Calculated properties

HSE06 gives HfZr₃O₈ (Immm, No. 71) (on the lattice of HfTi3O8) a computed minimum direct band gap of 5.582 eV. PBE gives RbTl₂Bi (Fm3̄m, No. 225) (on the lattice of KTl2Bi) an average distance from each atom to its closest neighbor of 3.530 angstrom and an average distance from the Rb site to its 8 nearest neighbors of 3.530 angstrom. PBEsol gives Zr3Co3Ge2Si (P-6) a crystal density of 7.773 g/cm3, an average distance from each atom to its closest neighbor of 2.517 angstrom, a cell parameter a of 6.314 angstrom, a cell length c of 3.860 angstrom and an average distance from the Zr site to its 15 nearest neighbors of 2.956 angstrom. PBE gives In₄AsSb₃ (P3m1, No. 156) a computed bandgap energy of 0.00 eV.